r2SCAN+rVV10 predicts that the reaction [CH3S]* + Mo(CO)6 → [CH3S]Mo(CO)5* + CO at a full inhibitor layer of methanethiol (bound by MeSH → CH3S* + ½ H2; 7.8 per nm²) on pristine Mo(110) (1.54 nm² cell) (remark: not checked against measurements; a product has no bond to the surface, and might desorb) has a reaction energy (from the separated reactants to the adsorbed products) of 0.90 eV and a reaction energy (from the separated reactants to the separated products) of 1.08 eV.
optB88-vdW//r2SCAN+rVV10 predicts that the reaction Hf(NEtMe)4 → Hf(NEtMe)3* + NEtMe* (Hf(NEtMe)4 = tetrakis(ethylmethylamido)hafnium) on Ru(0001) surface covered by a quarter monolayer of oxygen on hcp sites in a (2×2) pattern (1.01 nm² cell) (remark: not checked against measurements) has a reaction energy (from the separated reactants to the adsorbed products, with the surface annealed) of -2.90 eV.